First-principles data

r2SCAN+rVV10 predicts that molybdenum (211) surface, bare before adsorption, with 16.5 × 10¹⁴ Br atoms/cm² adsorbed (A = 0.97 nm² per surface cell) (remark: a rebuilt layer, which a real surface needn't reach; r2SCAN+rVV10's magnetism here may be an artefact; this method missed its lab check on level shifts) has a φ of 5.59 eV and a work function change relative to the unmodified surface of 1.40 eV. RPBE//r2SCAN+rVV10 predicts that niobium (110) surface, bare before adsorption, with 6.5 × 10¹⁴ Br atoms/cm² adsorbed (A = 0.92 nm² per surface cell) (remark: r2SCAN+rVV10 missed its lab check on level shifts) has a φ of 3.89 eV and a work function change relative to the unmodified surface of -0.50 eV. PBEsol on rescaled r2SCAN geometries predicts that a free-standing 1.1 nm thick (111) film of OsSi (space group Pm-3m) (13 atomic layers, both faces Si-terminated) (remark: this method missed its lab check on elements' work functions) has a WF of 5.15 eV. RPBE//r2SCAN+rVV10 predicts that rhodium (100) surface, bare before adsorption, with 13.9 × 10¹⁴ S atoms/cm² adsorbed (A = 1.15 nm² per surface cell) (remark: a rebuilt layer, which a real surface needn't reach; r2SCAN+rVV10 missed its lab check on level shifts; r2SCAN+rVV10's magnetism here may be an artefact) has a φ of 4.91 eV and a work function change relative to the unmodified surface of -0.01 eV. r2SCAN meta-GGA gives a free-standing 0.66 nm thick (0001) film of TaSi2 (space group P6222) (3 atomic layers) (remark: this method missed its lab check on elements' work functions) a WF of 4.21 eV. rev-vdW-DF2 gives NH* on Al/Cu-terminated θ-CuAl₂(101) (lateral cell area: 1.41 nm²) an electron work function at a surface coverage of 8.5 nm⁻² of 3.14 eV and a mean Bader charge per adsorbate at 8.5 per nm² of -1.55 e. PBEsol on rescaled r2SCAN geometries gives an unsupported (110) film with a thickness of 2.33 nm, made of AlOs (space group #221) (11-layer slab) (remark: this method missed its lab check on elements' work functions) a WF of 4.97 eV. PBEsol on rescaled r2SCAN geometries predicts that an unsupported (001) film with a thickness of 2.83 nm, made of Al₃Os₂ (space group #139) (20 atomic layers thick, Al surface and Os subsurface layers on each side, 1.26 Å apart before relaxation) (remark: this method missed its lab check on elements' work functions) has a WF of 3.29 eV.